monoclinic ZrO2 with a (-201) twin boundary | r2SCAN meta-GGA (remark: from thin grains and few k-points, so it can be tenths of an eV off) | E_HOMO − E_VBM,bulk -0.04 eV | energy of the lowest empty state relative to the bulk conduction-band edge 0.03 eV
Σ5 (210)[001] symmetric tilt grain boundary in diamond-cubic C | DFT (PBEsol) (remark: from thin grains and few k-points, so it can be tenths of an eV off) | E_HOMO − E_VBM,bulk -0.15 eV | energy of the lowest empty state relative to the bulk conduction-band edge -0.55 eV
the Σ21 (4-21)[11-2] symmetric tilt grain boundary in diamond-cubic Ge | r2SCAN meta-GGA (remark: from thin grains and few k-points, so it can be tenths of an eV off) | E_HOMO − E_VBM,bulk -0.14 eV | energy of the lowest empty state relative to the bulk conduction-band edge -0.15 eV
(112)/[1-10] symmetric tilt GB of rutile SnO2 | r2SCAN meta-GGA (remark: from thin grains and few k-points, so it can be tenths of an eV off) | E_HOMO − E_VBM,bulk 0.25 eV | energy of the lowest empty state relative to the bulk conduction-band edge -0.20 eV
monoclinic HfO2 with a (-212) twin boundary | DFT (PBEsol) (remark: from thin grains and few k-points, so it can be tenths of an eV off; the two grains' band edges are offset, which narrows the gap; may depend on the cell's size) | E_HOMO − E_VBM,bulk 0.05 eV | energy of the lowest empty state relative to the bulk conduction-band edge 0.12 eV
the Σ3 (77-5)/(-1 -1 11)[1-10] asymmetric tilt grain boundary in rock-salt MgO | DFT (PBEsol) (remark: from thin grains and few k-points, so it can be tenths of an eV off; the two grains' band edges are offset, which narrows the gap; a lower structure may exist) | E_HOMO − E_VBM,bulk 0.37 eV | energy of the lowest empty state relative to the bulk conduction-band edge -1.13 eV
Σ75 (7-51)[11-2] symmetric tilt grain boundary in diamond-cubic Si | DFT (PBEsol) (remark: from thin grains and few k-points, so it can be tenths of an eV off) | E_HOMO − E_VBM,bulk -0.07 eV | energy of the lowest empty state relative to the bulk conduction-band edge 0.17 eV
(211) twin boundary in rutile TiO2 | r2SCAN meta-GGA (remark: from thin grains and few k-points, so it can be tenths of an eV off; may depend on the cell's size) | E_HOMO − E_VBM,bulk -0.06 eV | energy of the lowest empty state relative to the bulk conduction-band edge 0.09 eV
β-Ga2O3 (-401) twin boundary | r2SCAN meta-GGA (remark: from thin grains and few k-points, so it can be tenths of an eV off; the two grains' band edges are offset, which narrows the gap) | E_HOMO − E_VBM,bulk 0.27 eV | energy of the lowest empty state relative to the bulk conduction-band edge -0.08 eV
Σ3 (0001) twin boundary in corundum Al2O3 | r2SCAN meta-GGA (remark: from thin grains and few k-points, so it can be tenths of an eV off) | E_HOMO − E_VBM,bulk 0.13 eV | energy of the lowest empty state relative to the bulk conduction-band edge -0.09 eV